DFT results

ωB97X-D3(BJ) gives gaseous CCl2BrI⁺ (doublet, cation of: bromodichloroiodomethane) (remark: the ion is at best metastable) a charge on the C atom from Hirshfeld population analysis (HPA) of 0.01 e, a Hirshfeld charge on each Cl atom of 0.11 e, a charge on the Br atom from Hirshfeld population analysis (HPA) of 0.27 e, a charge on the I atom from Hirshfeld population analysis (HPA) of 0.50 e, a Hirshfeld spin on C of 0.02 and an unpaired spin population on each chlorine from Hirshfeld analysis of 0.00.

ωB97X-D3(BJ) predicts that gaseous CH⁻ (triplet, anion of: methylidyne) has a charge on the C atom from Hirshfeld population analysis (HPA) of -0.88 e, a charge on the H atom from Hirshfeld population analysis (HPA) of -0.12 e, a Hirshfeld spin on C of 1.86 and a Hirshfeld spin on H of 0.14.

ωB97X-D3(BJ) predicts that gaseous CH2ClI (name: chloroiodomethane) has a charge on the C atom from Hirshfeld population analysis (HPA) of -0.07 e, a Hirshfeld charge on each H atom of 0.06 e, a charge on the Cl atom from Hirshfeld population analysis (HPA) of -0.05 e and a charge on the I atom from Hirshfeld population analysis (HPA) of 0.00 e.

ωB97X-D3(BJ) predicts that gaseous CHBr⁻ (doublet, anion of: bromomethylene) has a charge on the C atom from Hirshfeld population analysis (HPA) of -0.54 e, a charge on the H atom from Hirshfeld population analysis (HPA) of -0.06 e, a charge on the Br atom from Hirshfeld population analysis (HPA) of -0.40 e, a Hirshfeld spin on C of 0.84, a Hirshfeld spin on H of 0.06 and a Hirshfeld spin on Br of 0.10.

ωB97X-D3(BJ) predicts that gaseous CHFClBr (name: bromochlorofluoromethane) has a charge on the C atom from Hirshfeld population analysis (HPA) of 0.06 e, a charge on the H atom from Hirshfeld population analysis (HPA) of 0.07 e, a charge on the F atom from Hirshfeld population analysis (HPA) of -0.08 e, a charge on the Cl atom from Hirshfeld population analysis (HPA) of -0.03 e and a charge on the Br atom from Hirshfeld population analysis (HPA) of -0.02 e.

ωB97X-D3(BJ) gives gaseous CH2FCl (name: chlorofluoromethane) a charge on the C atom from Hirshfeld population analysis (HPA) of 0.04 e, a Hirshfeld charge on each H atom of 0.06 e, a charge on the F atom from Hirshfeld population analysis (HPA) of -0.11 e and a charge on the Cl atom from Hirshfeld population analysis (HPA) of -0.06 e.

ωB97X-D3(BJ) gives gaseous CClI (name: chloroiodomethylene) a charge on the C atom from Hirshfeld population analysis (HPA) of -0.10 e, a charge on the Cl atom from Hirshfeld population analysis (HPA) of 0.05 e and a charge on the I atom from Hirshfeld population analysis (HPA) of 0.05 e.

ωB97X-D3(BJ) predicts that gaseous CH2BrI⁺ (doublet, rearranged, cation of: bromoiodomethane) has a charge on the C atom from Hirshfeld population analysis (HPA) of -0.03 e, a Hirshfeld charge on each H atom of 0.10 e, a charge on the Br atom from Hirshfeld population analysis (HPA) of 0.29 e, a charge on the I atom from Hirshfeld population analysis (HPA) of 0.53 e, a Hirshfeld spin on C of 0.02 and an unpaired spin population on each hydrogen from Hirshfeld analysis of 0.00.

ωB97X-D3(BJ) predicts that gaseous CCl2⁺ (doublet, cation of: dichloromethylene) has a charge on the C atom from Hirshfeld population analysis (HPA) of 0.20 e, a Hirshfeld charge on each Cl atom of 0.40 e, a Hirshfeld spin on C of 0.63 and an unpaired spin population on each chlorine from Hirshfeld analysis of 0.19.

ωB97X-D3(BJ) predicts that gaseous CFI (name: fluoroiodomethylene) has a charge on the C atom from Hirshfeld population analysis (HPA) of 0.01 e, a charge on the F atom from Hirshfeld population analysis (HPA) of 0.00 e and a charge on the I atom from Hirshfeld population analysis (HPA) of -0.01 e.

ωB97X-D3(BJ) predicts that gaseous CClI3 (name: chlorotriiodomethane) has a charge on the C atom from Hirshfeld population analysis (HPA) of -0.09 e, a charge on the Cl atom from Hirshfeld population analysis (HPA) of -0.01 e and a Hirshfeld charge on each I atom of 0.04 e.

ωB97X-D3(BJ) gives gaseous CFCl3⁺ (doublet, in loosely held pieces, cation of: trichlorofluoromethane) a charge on the C atom from Hirshfeld population analysis (HPA) of 0.25 e, a charge on the F atom from Hirshfeld population analysis (HPA) of 0.08 e, a least positive Hirshfeld charge at a single Cl center of 0.07 e, a maximum Hirshfeld atomic charge q_max(Cl) of 0.30 e, a Hirshfeld spin on C of 0.00 and a Hirshfeld spin on F of 0.00.

ωB97X-D3(BJ) gives gaseous CHF2Br (name: bromodifluoromethane) a charge on the C atom from Hirshfeld population analysis (HPA) of 0.13 e, a charge on the H atom from Hirshfeld population analysis (HPA) of 0.07 e, a Hirshfeld charge on each F atom of -0.08 e and a charge on the Br atom from Hirshfeld population analysis (HPA) of -0.03 e.

ωB97X-D3(BJ) gives gaseous CBr3I (name: tribromoiodomethane) a charge on the C atom from Hirshfeld population analysis (HPA) of -0.06 e, a Hirshfeld charge on each Br atom of 0.01 e and a charge on the I atom from Hirshfeld population analysis (HPA) of 0.04 e.

ωB97X-D3(BJ) predicts that gaseous ClCO⁺ (singlet, cation of: chloroformyl radical) has a charge on the C atom from Hirshfeld population analysis (HPA) of 0.43 e, a charge on the O atom from Hirshfeld population analysis (HPA) of 0.08 e and a charge on the Cl atom from Hirshfeld population analysis (HPA) of 0.48 e.

ωB97X-D3(BJ) gives gaseous CF⁺ (singlet, cation of: carbon monofluoride) a charge on the C atom from Hirshfeld population analysis (HPA) of 0.68 e and a charge on the F atom from Hirshfeld population analysis (HPA) of 0.32 e.